{"formula": "intermetallic FeCoAl", "sg": "P3m1", "xc": "PBEsol+DMFT", "maximum PM-phase persistent d-shell moment [Bohr magnetons]": 2.423, "largest equal-time local magnetic moment of any d shell [Bohr magnetons]": 2.676}
{"formula": "Nb2CoIr", "sg": "Pmn21", "xc": "PBEsol+DMFT", "maximum PM-phase persistent d-shell moment [Bohr magnetons]": 0.209, "largest equal-time local magnetic moment of any d shell [Bohr magnetons]": 1.734, "quasiparticle mass renormalization": 1.235}